- monoclinic VS₃ in P2₁/m, element: V: r²SCAN+U+V mean r2SCAN linear-response U 5.90 eV, metal–ligand ⟨V⟩ (LR, r2SCAN) 0.44 eV
- monoclinic KCr₃S₅ in C2/m, element: Cr: r²SCAN+U+V mean r2SCAN linear-response U 5.74 eV, metal–ligand ⟨V⟩ (LR, r2SCAN) 0.46 eV